gaseous MoHF2, name: difluorohydridomolybdenum by ωB97X-D3(BJ) -> Hirshfeld charge on the Mo atom 0.69 e, Hirshfeld charge on the H atom -0.14 e, Hirshfeld charge on each F atom -0.27 e, Hirshfeld spin population on the Mo atom 2.82, Hirshfeld spin population on the H atom 0.01, Hirshfeld spin population on each F atom 0.08
gaseous Mo(CO)3(PF3), name: tricarbonyl(trifluorophosphine)molybdenum by ωB97X-D3(BJ) -> Hirshfeld charge on the Mo atom 0.34 e, least positive Hirshfeld charge on one carbonyl ligand -0.15 e, most positive Hirshfeld charge on one carbonyl ligand -0.04 e, Hirshfeld charge on the trifluorophosphine ligand 0.00 e
gaseous MoPhF5⁻, doublet, anion of: pentafluoro(phenyl)molybdenum by ωB97X-D3(BJ) -> Hirshfeld charge on the Mo atom 0.88 e, Hirshfeld charge on the phenyl ligand -0.41 e, least positive Hirshfeld charge on one F atom -0.36 e, most positive Hirshfeld charge on one F atom -0.25 e, Hirshfeld spin population on the Mo atom 0.81, Hirshfeld spin population on the phenyl ligand 0.02
gaseous MoEtCl⁺, quartet, cation of: chloro(ethyl)molybdenum by ωB97X-D3(BJ) -> Hirshfeld charge on the Mo atom 0.85 e, Hirshfeld charge on the ethyl ligand 0.23 e, Hirshfeld charge on the Cl atom -0.09 e, Hirshfeld spin population on the Mo atom 2.73, Hirshfeld spin population on the ethyl ligand 0.11, Hirshfeld spin population on the Cl atom 0.16
gaseous Mo(NtBu)(OH)⁻, triplet, anion of: (tert-butylimido)(hydroxo)molybdenum by ωB97X-D3(BJ) -> Hirshfeld charge on the Mo atom -0.08 e, Hirshfeld charge on the tert-butylimido ligand -0.56 e, Hirshfeld charge on the hydroxo ligand -0.36 e, Hirshfeld spin population on the Mo atom 2.09, Hirshfeld spin population on the tert-butylimido ligand -0.10, Hirshfeld spin population on the hydroxo ligand 0.01
gaseous MoF5(NHMe)⁺, doublet, cation of: pentafluoro(methylamido)molybdenum by ωB97X-D3(BJ) (remark: the ion is at best metastable) -> Hirshfeld charge on the Mo atom 1.22 e, least positive Hirshfeld charge on one F atom -0.13 e, most positive Hirshfeld charge on one F atom -0.10 e, Hirshfeld charge on the methylamido ligand 0.40 e, Hirshfeld spin population on the Mo atom 0.01, lowest Hirshfeld spin population on one F atom -0.01
gaseous Mo(CO)2(NH3), name: amminedicarbonylmolybdenum by ωB97X-D3(BJ) (remark: a ground state's spin is unsure) -> Hirshfeld charge on the Mo atom 0.39 e, Hirshfeld charge on each carbonyl ligand -0.32 e, Hirshfeld charge on the ammine ligand 0.25 e
gaseous MoCl(NMe2), name: chloro(dimethylamido)molybdenum by ωB97X-D3(BJ) -> Hirshfeld charge on the Mo atom 0.43 e, Hirshfeld charge on the Cl atom -0.33 e, Hirshfeld charge on the dimethylamido ligand -0.11 e, Hirshfeld spin population on the Mo atom 3.77, Hirshfeld spin population on the Cl atom 0.12, Hirshfeld spin population on the dimethylamido ligand 0.11
gaseous MoOBr⁺, triplet, cation of: bromooxomolybdenum by ωB97X-D3(BJ) -> Hirshfeld charge on the Mo atom 1.13 e, Hirshfeld charge on the O atom -0.16 e, Hirshfeld charge on the Br atom 0.03 e, Hirshfeld spin population on the Mo atom 1.94, Hirshfeld spin population on the O atom -0.08, Hirshfeld spin population on the Br atom 0.15
gaseous MoH(CO)2, name: dicarbonylhydridomolybdenum by ωB97X-D3(BJ) -> Hirshfeld charge on the Mo atom 0.48 e, Hirshfeld charge on the H atom -0.14 e, Hirshfeld charge on each carbonyl ligand -0.17 e, Hirshfeld spin population on the Mo atom 0.82, Hirshfeld spin population on the H atom 0.01, Hirshfeld spin population on each carbonyl ligand 0.08
gaseous Mo(iPrCp)H⁻, sextet, anion of: hydrido(isopropylcyclopentadienyl)molybdenum by ωB97X-D3(BJ) (remark: a ground state's spin is unsure) -> Hirshfeld charge on the Mo atom -0.15 e, Hirshfeld charge on the isopropylcyclopentadienyl ligand -0.57 e, Hirshfeld charge on the lone H on the central Mo -0.27 e, Hirshfeld spin population on the Mo atom 4.52, Hirshfeld spin population on the isopropylcyclopentadienyl ligand 0.42, Hirshfeld spin population on the lone H on the central Mo 0.06
gaseous Mo(O2CH)2, name: bis(formato)molybdenum by ωB97X-D3(BJ) -> Hirshfeld charge on the Mo atom 0.61 e, Hirshfeld charge on each formato ligand -0.30 e, Hirshfeld spin population on the Mo atom 3.69, Hirshfeld spin population on each formato ligand 0.16
gaseous MoCl5(SH), name: pentachloro(sulfanyl)molybdenum by ωB97X-D3(BJ) -> Hirshfeld charge on the Mo atom 0.66 e, least positive Hirshfeld charge on one Cl atom -0.16 e, most positive Hirshfeld charge on one Cl atom -0.12 e, Hirshfeld charge on the sulfanyl ligand 0.00 e
gaseous Mo(NH2)⁺, quintet, cation of: amidomolybdenum by ωB97X-D3(BJ) -> Hirshfeld charge on the Mo atom 0.90 e, Hirshfeld charge on the amido ligand 0.10 e, Hirshfeld spin population on the Mo atom 4.05, Hirshfeld spin population on the amido ligand -0.05
gaseous MoCpMe⁻, doublet, anion of: (cyclopentadienyl)(methyl)molybdenum by ωB97X-D3(BJ) -> Hirshfeld charge on the Mo atom 0.09 e, Hirshfeld charge on the cyclopentadienyl ligand -0.67 e, Hirshfeld charge on the methyl ligand -0.42 e, Hirshfeld spin population on the Mo atom 0.87, Hirshfeld spin population on the cyclopentadienyl ligand 0.13, Hirshfeld spin population on the methyl ligand 0.00
gaseous MoO(Me-amd)⁺, singlet, cation of: (N,N'-dimethylacetamidinato)oxomolybdenum by ωB97X-D3(BJ) -> Hirshfeld charge on the Mo atom 0.96 e, Hirshfeld charge on the O atom -0.26 e, Hirshfeld charge on the N,N'-dimethylacetamidinato ligand 0.29 e